Calculated properties

We ran CCSD(T)//ωB97X-D3(BJ) on the gas-phase dissociative ionization e⁻ + HNsBu2 → CH3CHNHCH(CH3)CH2CH3 + C2H5⁺ + 2 e⁻ (parent molecule: di-sec-butylamine) and found that its E$_{th}$ (thermochemical, 0 K) is 11.49 eV. When the gas-phase ion-pair formation e⁻ + Fe(CO)3(PF3) → Fe(CO)2(PF3)⁻ + CO⁺ + e⁻ is calculated with PBE0-D3(BJ)//ωB97X-D3(BJ) (remark: not checked against measurements; the double hybrid and the other functionals disagree; a ground state's spin is unsure), the E$_{th}$ (thermochemical, 0 K) is 13.78 eV. We ran CCSD(T)//ωB97X-D3(BJ) on the gas-phase ion-pair formation e⁻ + GeCl2(NMe3) → GeCl2⁻ + NMe3⁺ + e⁻ (remark: not checked against measurements) and found that its E$_{th}$ (thermochemical, 0 K) is 7.61 eV. We ran CCSD(T)//ωB97X-D3(BJ) on the gas-phase dissociative electron attachment e⁻ + YCl3(NHMe2) → YCl3⁻ + HNMe2 (remark: not checked against measurements) and found that its E$_{th}$ (thermochemical, 0 K) is 0.21 eV. We ran CCSD(T)//ωB97X-D3(BJ) on the ion-pair process e⁻ + Fe(CO)$_{3}$(PH$_{3}$) → [Fe(CO)$_{2}$(PH$_{3}$)]⁻ + [CO]⁺ + e⁻ (gas phase) (remark: not checked against measurements; some of this molecule's thresholds have a large triples correction; a ground state's spin is unsure; spin-contaminated) and found that its E$_{th}$ (thermochemical, 0 K) is 14.53 eV. When the gas-phase dissociative electron attachment e⁻ + Y(NMe2)3 → Y(NMe2)2 + NMe2⁻ is calculated with ωB97M-V//ωB97X-D3(BJ) (remark: not checked against measurements), the E$_{th}$ (thermochemical, 0 K) is 3.10 eV. We ran ωB97M-V//ωB97X-D3(BJ) on the gas-phase dissociative ionization e⁻ + MgCp2(NH3) → MgCp2⁺ + NH3 + 2 e⁻ (remark: not checked against measurements) and found that its E$_{th}$ (thermochemical, 0 K) is 8.36 eV. We ran B2GP-PLYP-D3(BJ)//ωB97X-D3(BJ) on the gas-phase ion-pair formation e⁻ + InMe2(NMe2) → InMe2⁻ + NMe2⁺ (rearranged) + e⁻ (remark: not checked against measurements) and found that its E$_{th}$ (thermochemical, 0 K) is 7.22 eV. When the gas-phase dissociative electron attachment e⁻ + W(CO)5(thf) → W(CO)4(thf)⁻ + CO (thf: tetrahydrofuran) is calculated with r²SCAN-D4//ωB97X-D3(BJ) (remark: not checked against measurements), the E$_{th}$ (thermochemical, 0 K) is 0.53 eV. We ran B2GP-PLYP-D3(BJ)//ωB97X-D3(BJ) on the gas-phase dissociative ionization e⁻ + Ru(CO)2(tBu-dad) → Ru(CO)2 + tBu-dad⁺ + 2 e⁻ (tBu-dad: 1,4-di-tert-butyl-1,4-diazabutadiene) (remark: not checked against measurements; a ground state's spin is unsure) and found that its E$_{th}$ (thermochemical, 0 K) is 11.14 eV. We ran PBE0-D3(BJ)//ωB97X-D3(BJ) on the gas-phase dissociative ionization e⁻ + Hf(NMe2)3(O2CH) → Hf(NMe2)3 + O2CH⁺ (rearranged) + 2 e⁻ (remark: not checked against measurements) and found that its E$_{th}$ (thermochemical, 0 K) is 13.34 eV. When the gas-phase dissociative electron attachment e⁻ + ZrCl2(OMe)2 → ZrCl2(OMe)⁻ + OCH3 is calculated with CCSD(T)//ωB97X-D3(BJ) (remark: not checked against measurements), the E$_{th}$ (thermochemical, 0 K) is 4.02 eV. We ran CCSD(T)//ωB97X-D3(BJ) on the gas-phase dissociative electron attachment e⁻ + ZrF4(NCMe) → ZrF3(NCMe)⁻ + F (NCMe: acetonitrile) (remark: not checked against measurements) and found that its E$_{th}$ (thermochemical, 0 K) is 4.23 eV. We ran CCSD(T)//ωB97X-D3(BJ) on the dissociative attachment of a free electron to AuCl(PF$_{3}$) (gas phase, products Au(PF$_{3}$)⁻ and Cl) (remark: not checked against measurements) and found that its E$_{th}$ (thermochemical, 0 K) is 2.33 eV. When the dissociative (e,2e) ionization of gas-phase SnCl$_{3}$(NCO) to NCO⁺ and neutral SnCl$_{3}$ is calculated with CCSD(T)//ωB97X-D3(BJ) (remark: not checked against measurements), the E$_{th}$ (thermochemical, 0 K) is 15.28 eV. When the appearance of Cl⁺ from gaseous TiCl$_{4}$(OH$_{2}$) under electron impact (co-products: TiCl$_{3}$(OH$_{2}$) + 2 e⁻) is calculated with CCSD(T)//ωB97X-D3(BJ) (remark: not checked against measurements; some of this molecule's thresholds have a large triples correction), the E$_{th}$ (thermochemical, 0 K) is 16.24 eV. We ran ωB97M-V//ωB97X-D3(BJ) on the gas-phase dissociative ionization e⁻ + As(NH2)(NHtBu)2 → As(NHtBu)2 + NH2⁺ + 2 e⁻ (remark: not checked against measurements) and found that its E$_{th}$ (thermochemical, 0 K) is 14.07 eV. We ran B2GP-PLYP-D3(BJ)//ωB97X-D3(BJ) on the gas-phase dissociative ionization e⁻ + Ti(NMe2)3(SMe) → Ti(NMe2)3⁺ + SMe + 2 e⁻ (remark: not checked against measurements) and found that its E$_{th}$ (thermochemical, 0 K) is 8.96 eV. We ran B2GP-PLYP-D3(BJ)//ωB97X-D3(BJ) on the gas-phase dissociative electron attachment e⁻ + Y(NH2)(NMe2)2 → Y(NMe2)2 + NH2⁻ (remark: not checked against measurements) and found that its E$_{th}$ (thermochemical, 0 K) is 3.47 eV. We ran CCSD(T)//ωB97X-D3(BJ) on the gas-phase dissociative electron attachment e⁻ + In(SiMe3)Cl2 → InCl2⁻ + SiMe3 (remark: not checked against measurements) and found that its E$_{th}$ (thermochemical, 0 K) is -0.48 eV. We ran CCSD(T)//ωB97X-D3(BJ) on the dissociative (e,2e) ionization of gas-phase TaCl$_{5}$(OH$_{2}$) to H$_{2}$O⁺ and neutral TaCl$_{5}$ (remark: not checked against measurements) and found that its E$_{th}$ (thermochemical, 0 K) is 13.28 eV. We ran CCSD(T)//ωB97X-D3(BJ) on the gas-phase dissociative ionization e⁻ + LaCl3(OMe2) → LaCl2(OMe2) + Cl⁺ + 2 e⁻ (remark: not checked against measurements) and found that its E$_{th}$ (thermochemical, 0 K) is 18.42 eV. When the gas-phase dissociative electron attachment e⁻ + TaCl3(NMe2) → TaCl2(NMe2) + Cl⁻ is calculated with CCSD(T)//ωB97X-D3(BJ) (remark: not checked against measurements; a ground state's spin is unsure), the E$_{th}$ (thermochemical, 0 K) is 0.99 eV. We ran CCSD(T)//ωB97X-D3(BJ) on the gas-phase dissociative ionization e⁻ + SiCl3(OtBu) → SiCl3 + OtBu⁺ (rearranged) + 2 e⁻ (remark: not checked against measurements) and found that its E$_{th}$ (thermochemical, 0 K) is 11.14 eV. We ran PBE0-D3(BJ)//ωB97X-D3(BJ) on the gas-phase dissociative electron attachment e⁻ + Zr(NMe2)3(OSiH3) → Zr(NMe2)2(OSiH3) + NMe2⁻ (remark: not checked against measurements) and found that its E$_{th}$ (thermochemical, 0 K) is 3.24 eV. We ran PBE0-D3(BJ)//ωB97X-D3(BJ) on the gas-phase dissociative ionization e⁻ + PtHMe(cod) → PtHMe⁺ + cod + 2 e⁻ (cod: 1,5-cyclooctadiene) (remark: not checked against measurements) and found that its E$_{th}$ (thermochemical, 0 K) is 11.33 eV. When the gas-phase dissociative ionization e⁻ + Mg(NHMe)(NEtMe) → Mg(NHMe)⁺ + NEtMe + 2 e⁻ is calculated with PBE0-D3(BJ)//ωB97X-D3(BJ) (remark: not checked against measurements), the E$_{th}$ (thermochemical, 0 K) is 9.85 eV. When the gas-phase dissociative ionization e⁻ + TeMe(NEt2) → TeMe⁺ + NEt2 + 2 e⁻ is calculated with CCSD(T)//ωB97X-D3(BJ) (remark: not checked against measurements), the E$_{th}$ (thermochemical, 0 K) is 10.06 eV. We ran ωB97M-V//ωB97X-D3(BJ) on the gas-phase dissociative electron attachment e⁻ + VH(OEt)3 → VH(OEt)2⁻ + OEt (remark: not checked against measurements; a structure keeps a stray imaginary mode) and found that its E$_{th}$ (thermochemical, 0 K) is 2.40 eV. We ran PBE0-D3(BJ)//ωB97X-D3(BJ) on the gas-phase dissociative electron attachment e⁻ + FeCpEt(CO)2 → FeEt(CO)2 + Cp⁻ (remark: not checked against measurements) and found that its E$_{th}$ (thermochemical, 0 K) is 1.29 eV. When the gas-phase dissociative ionization e⁻ + Hf(NMe2)3(OAc) → Hf(NMe2)3⁺ + OAc + 2 e⁻ is calculated with r²SCAN-D4//ωB97X-D3(BJ) (remark: not checked against measurements), the E$_{th}$ (thermochemical, 0 K) is 10.73 eV. We ran r²SCAN-D4//ωB97X-D3(BJ) on the gas-phase dissociative electron attachment e⁻ + SbMe2(tBu) → SbMe(tBu) + CH3⁻ (remark: not checked against measurements) and found that its E$_{th}$ (thermochemical, 0 K) is 2.43 eV.